compound; symmetry; case; theory; remark; result
Ca4PbTe5; I4/mmm; +1.8% shear strain between [100] and [001]; PET-OMAD-S (machine-learned potential); -; minimum optical phonon frequency ω_min at the Γ point (imaginary modes negative) 26.03 cm⁻¹
KSnH; Ama2; -; LDA; -; minimum optical phonon frequency ω_min at the Γ point (imaginary modes negative) 49.07 cm⁻¹
Na2Ga2OSe3; C2; +1% uniaxial strain along [010]; r²SCAN; -; "minimum optical phonon frequency ω_min at the Γ point (imaginary modes negative) 62.14 cm⁻¹; average electronic part of the relative permittivity 4.719; orientationally averaged refractive index in the long-wavelength limit 2.172"
BaCa3Ge8; R32; -3% uniaxial strain along [0001]; r²SCAN; -; minimum optical phonon frequency ω_min at the Γ point (imaginary modes negative) -48.67 cm⁻¹
Pb5S2Se2Te; R3m; +2% uniaxial strain along [0001], other dimensions held; r²SCAN; doubtful: the cell may not be fully relaxed; minimum optical phonon frequency ω_min at the Γ point (imaginary modes negative) -26.21 cm⁻¹
Ta2NbRu2Cu; P4mm; -; PET-OMat-S (machine-learned potential); doubtful: it relaxed to a cell whose proportions differ from the given one's by over 8%; minimum optical phonon frequency ω_min at the Γ point (imaginary modes negative) 77.62 cm⁻¹
Cd2GeSiAs4; I-4; -; GGA-PBEsol; -; "minimum optical phonon frequency ω_min at the Γ point (imaginary modes negative) 43.04 cm⁻¹; average κ_L at 300 K 6.309 W/(m·K); κ_L (⊥ c, 300 K) 6.524 W/(m·K); c-axis component of the lattice thermal conductivity tensor at 300 K 5.880 W/(m·K); average κ_L at 300 K (isotopically pure) 6.388 W/(m·K)"
CdZnSn2As4; I-4; -; r²SCAN; -; minimum optical phonon frequency ω_min at the Γ point (imaginary modes negative) 53.88 cm⁻¹
AlInSbBi; Pmm2; -0.8% biaxial strain in the (010) plane; r²SCAN; -; minimum optical phonon frequency ω_min at the Γ point (imaginary modes negative) 39.89 cm⁻¹
La3Y3Bi3Te2Se; Cm; at 2 GPa; r²SCAN; -; minimum optical phonon frequency ω_min at the Γ point (imaginary modes negative) 51.72 cm⁻¹
Ti4CuInN2; P-6m2; -; GGA-PBEsol; -; "minimum optical phonon frequency ω_min at the Γ point (imaginary modes negative) 69.62 cm⁻¹; phonon-limited basal-plane resistivity at 300 K 55.66 μΩ·cm; ρ_ph(300 K) along c 103.4 μΩ·cm; λ_e-ph 0.788; electron mean free path at 300 K 3.167 nm"
Sn7Si; R3m; +1.5% biaxial strain in the (11-20) plane, other dimensions held; GGA-PBEsol; -; minimum optical phonon frequency ω_min at the Γ point (imaginary modes negative) 29.58 cm⁻¹